Simulation summary

According to DFT (LDA), an Os-on-Fe substitution (site 3 of 5) in triclinic Fe10O11 (space group P-1) (site fraction 1/20) (remark: not the ground state; doubtful: it includes the strain energy of another functional's geometry) has a substitution energy of 2.36 eV.
At the DFT-PBEsol level, Zn substituting for Ge in SrMg6Ge2 (space group P4/mmm) (1 in 8) (remark: doubtful) shows a substitution energy of 0.55 eV.
At the BEEF-vdW level, Pt substituting for Pd (site 3 of 3) in HfPd3Te7Se (space group P3m1) (1 in 9) (remark: doubtful: it includes the strain energy of another functional's geometry) shows a substitution energy of -0.26 eV.
At the PET-OMat-S (machine-learned potential) level, Cl substituting for Se (site 3 of 4) in Ti2WMoSe8 (space group Imm2) (1 in 16) (remark: doubtful: it includes the strain energy of another functional's geometry) shows a substitution energy of -1.23 eV.
At the hybrid DFT (HSE06) level, a Pb-on-Ga substitution in orthorhombic ordered LaGa0.5Al2.5 (space group Amm2) (site fraction 1/4) (remark: doubtful) shows a substitution energy of 0.64 eV.
According to r²SCAN+D3(BJ)-ATM, a S-on-O substitution (3-fold site) in fergusonite lutetium tantalate (space group C2/c) (site fraction 1/16) has a substitution energy of 4.45 eV.
According to SevenNet-0 (machine-learned potential), a Gd-on-Nb substitution (site 2 of 2) in beta-bismuth niobate (site fraction 1/4) has a substitution energy of 1.09 eV.
At the hybrid DFT (HSE06) level, a Ge-on-P substitution (site 1 of 2) in monoclinic SnPSe3 (space group Pc) (site fraction 1/8) (remark: doubtful: this method may have relaxed the cell to another structure than the given one) shows a substitution energy of 0.86 eV.